{"formula": "Na4 O8 S1 Se1", "sg": "No. 22", "case": "uniaxially strained by -3.6% along [100], zero transverse strain", "xc": "r2SCAN", "average nearest-neighbour interatomic distance [Å]": 1.772, "shortest Na nearest-neighbour distance [Å]": 2.274, "longest Na–neighbour distance in the first coordination sphere [Å]": 2.544}
{"formula": "Mo1 Nb1", "sg": "No. 166", "case": "in the WMo lattice", "xc": "PBE", "average nearest-neighbour interatomic distance [Å]": 2.727, "Nb-site bond length averaged over the 12 nearest neighbours [Å]": 2.863}
{"formula": "Pd1 Pt1 Se2 Te2", "sg": "No. 156", "case": "uniaxially strained by +3% along [112̄0], zero transverse strain", "xc": "PBEsol", "average nearest-neighbour interatomic distance [Å]": 2.602, "shortest Pt nearest-neighbour distance [Å]": 2.572, "longest Pt–neighbour distance in the first coordination sphere [Å]": 2.671}
{"formula": "Au2PbBi2", "sg": "Cmcm", "case": "on the lattice of Au2PbSb2", "xc": "PBE", "average nearest-neighbour interatomic distance [Å]": 2.756, "Bi-site bond length averaged over the 4 nearest neighbours [Å]": 3.002}
{"formula": "Ru2 Si4 Ta1 Ti1", "sg": "No. 10", "case": "in the TiTaNi₂Si₄ lattice", "xc": "PBE", "average nearest-neighbour interatomic distance [Å]": 2.486, "Ru-site bond length averaged over the 6 nearest neighbours [Å]": 2.490}
{"formula": "Bi1 Ga1 Se1 Te2", "case": "two-dimensional crystal, in the BiSbSeTe₂ lattice", "xc": "PBE", "average nearest-neighbour interatomic distance [Å]": 2.662, "thickness t measured between outermost atomic centres [Å]": 8.684, "Ga-site bond length averaged over the 6 nearest neighbours [Å]": 3.069}
{"formula": "As4 Hf1 Ir3 Rh3", "sg": "No. 38", "case": "(100) biaxial strain, ε∥ = +2%, ε⊥ = 0", "xc": "PBE", "average nearest-neighbour interatomic distance [Å]": 2.506, "shortest Ir nearest-neighbour distance [Å]": 2.408}
{"formula": "PbPd3Se4", "sg": "Pmmm", "case": "on the lattice of PbPd3S4", "xc": "LDA", "average nearest-neighbour interatomic distance [Å]": 2.362, "average distance from the Se site to the atoms in its nearest-neighbour shell [Å]": 2.323}
{"formula": "Al3 C4 Zr2", "sg": "No. 194", "case": "under +4.5% shear between [0001] and [112̄0]", "xc": "r2SCAN", "average nearest-neighbour interatomic distance [Å]": 2.094, "shortest Al nearest-neighbour distance [Å]": 1.931, "longest Al–neighbour distance in the first coordination sphere [Å]": 2.069}
{"formula": "GeSi7C8", "sg": "P3m1", "case": "-2.25% uniaxial strain along [0001], other dimensions held", "xc": "PBE", "average nearest-neighbour interatomic distance [Å]": 1.876, "shortest Si nearest-neighbour distance [Å]": 1.865, "longest Si–neighbour distance in the first coordination sphere [Å]": 1.896}
{"formula": "As3 Ga2 In5 P4", "sg": "No. 160", "case": "(112̄0) biaxial strain, ε∥ = +3%, ε⊥ = 0", "xc": "PBE", "average nearest-neighbour interatomic distance [Å]": 2.595, "shortest Ga nearest-neighbour distance [Å]": 2.545, "longest Ga–neighbour distance in the first coordination sphere [Å]": 2.605}
{"formula": "Fe2 O4 Si1", "sg": "No. 121", "case": "in the Cu₂SiO₄ lattice", "xc": "LDA", "average nearest-neighbour interatomic distance [Å]": 1.714, "Fe-site bond length averaged over the 4 nearest neighbours [Å]": 1.924}